Calculated properties

compound & space group & system & theory & remark & result \\
\hline
YAl$_{2}$SiGe & P$\bar{3}$m1 & superlattice with a 2 + 2 repeat & GGA-PBEsol & - & theoretical band gap 0.00 eV \\
Bi$_{2}$Te$_{3}$ & - & 2D sheet, bilayer, 180° twist, Te on top of Te & PBE+D3(BJ) & - & E$_{vac}$ − E$_{VBM}$ 5.11 eV \\
Hf$_{2}$CN & P4/mmm & superlattice with a 1 + 1 repeat & GGA-PBE & - & cell volume per atom 12.1 A^3/atom \\
Al3Ga3As2Sb4 & Pc & 2 + 2 superlattice & PET-OMat-S (machine-learned potential) & - & Voigt–Reuss–Hill shear modulus 30.41 GPa; isotropic Young's modulus in the Voigt–Reuss–Hill (VRH) scheme 75.91 GPa \\
CdZnTe2 & P3m1 & - & GGA-PBEsol & - & enthalpy of formation -0.36 eV/atom \\
SrCaN & P2/c & superlattice with a 2 + 2 repeat & PET-OMat-S (machine-learned potential) & - & cell volume per atom 28.6 A^3/atom \\
Li$_{2}$Al$_{2}$P$_{2}$IBr & P3m1 & superlattice with a 1 + 1 repeat & GGA-PBEsol & - & electronic DOS in a window of about ±0.4 eV centered on the Fermi energy 0.303 states/eV per atom \\
MoSTe & - & 2D sheet, bilayer, parallel stacking, S over Mo & PBE+D3(BJ) & doubtful & CBM depth below vacuum 3.29 eV \\